First-principles data

We ran HSE06 on InAgCs2Cl6 double perovskite (Fm-3m, no. 225) and found that its calculated band gap is 2.27 eV.